Calculated properties

α-cristobalite SiO2(101) with 4.9 single silanols per nm², reaction O-Zr(NEtMe)3* + H → O-Zr(NEtMe)2(NMeCHMe)* + H2 (hydrogen abstraction by a radical; following O-H* + Zr(NEtMe)4 → O-Zr(NEtMe)3* + HNEtMe; the grafted Zr is bonded to one O and one OH of the surface), 1.63 nm² cell by RPBE//r2SCAN+rVV10 (remark: not checked against measurements; no other adsorption site was searched) -> adsorption energy before reaction (negative if bound) -0.03 eV
(0001) face of β-Si₃N₄ bearing 6.0 NH₂ and 6.0 NH per 100 Å², reaction Ga-N-H* + SiH2I2 → Ga-N-SiH2I* + HI (next cycle's ligand exchange; following N-H* + GaMe3 → N-GaMe2* + CH4 and then N-GaMe2* + NH3 → N-GaMe(NH2)* + CH4 and then N-GaMe(NH2)* + NH3 → N-Ga(NH2)2* + CH4; the grafted Ga is bonded to one N and one NH2 of the surface), simulation cell of area 1.50 nm² by r2SCAN+rVV10 (remark: not checked against measurements) -> adsorption energy before reaction (negative if bound) -1.67 eV, reaction energy (from the separated reactants to the separated products) -0.17 eV, reaction energy (from the separated reactants to the separated products, at the best site found) -0.35 eV, reaction energy (from the separated reactants to the adsorbed products, before desorption) -1.65 eV, desorption energy of the gaseous product 1.48 eV